{"compound": "methylated amorphous SiO₂ as a model for SiOCH, with 2.8 Si–CH₃ nm⁻² and 1.4 OH nm⁻²", "system": "reaction C-H* + RuO4 → C-(RuO4·H)* at a full inhibitor layer of octylphosphonic acid (bound by OctPO3H2 + OH* → PC8H18O3* + H2O; 0.7 per nm²), slab cell with a surface area of 1.45 nm²", "method": "r²SCAN+rVV10", "remark": "an unconfirmed saddle; one patch of a glass that a learned potential made; the slab may have a lower form", "reacting H-O distance at the transition state [Å]": 1.14, "reacting O-C distance at the transition state [Å]": 2.15, "reacting C-H distance at the transition state [Å]": 1.47}